DFT results

PET-MAD-S 1.6 (machine-learned potential) predicts that Ru3PtCu2Al6 (I4mm) (remark: doubtful: the cell and its end members may not have kept one structure) has an energy of mixing from Ru2CuAl3 and Pt2CuAl3 in the P4/mmm structure of -30.48 meV/atom.
DFT-PBEsol gives RuPt$_{3}$Cu$_{2}$Al$_{6}$ (I4mm) (remark: doubtful: the cell and its end members may not have kept one structure) an energy of mixing from Ru2CuAl3 and Pt2CuAl3 in the P4/mmm structure of -13.34 meV/atom.
DFT-PBEsol gives RuPtCuAl$_{3}$ (I4/mmm) (remark: doubtful: the cell and its end members may not have kept one structure) an energy of mixing from Ru2CuAl3 and Pt2CuAl3 in the P4/mmm structure of -39.42 meV/atom.